Computed values

When Y5CaS6 (#12) is calculated with r2SCAN meta-GGA, the C11 is 158 GPa, the C12 is 50.2 GPa, the C13 is 70.0 GPa, the C22 is 158 GPa, the C23 is 72.8 GPa and the C33 is 135 GPa.
We ran r2SCAN meta-GGA on Cu2MnSnSeS3 (Cm) and found that its C46 is 0.0 GPa.
When Tl3Th (#221) is calculated with r2SCAN meta-GGA, the C11 is 91.5 GPa, the C12 is 53.1 GPa and the C44 is 32.5 GPa.
When SnAg2TeSe2 (#36) is calculated with r²SCAN+rVV10, the C44 is 9.2 GPa, the C55 is 8.9 GPa and the C66 is 9.2 GPa.